DFT results

formula  space group  system  theory  N↑ − N↓ in the atom's Voronoi cell [electrons]
monoclinic HfO₂  P2₁/c  tungsten interstitial defect (Wᵢ), charge +1, spin 1/2, about C1 symmetry, nucleus: Hf with 7 O at 2.10 to 2.26 Å and 1 W at 2.84 Å, 2.84 Å from the atom with the most spin  r2SCAN on HSE06 geometries  0.012
diamond cubic Si  Fd-3m  interstitial Cr, charge +1, spin 5/2, about Td symmetry, nucleus: Si with 4 Si at 2.33 to 2.35 Å, 4.8 Å from the atom with the most spin, mean of 4 alike  r2SCAN on HSE06 geometries  0.011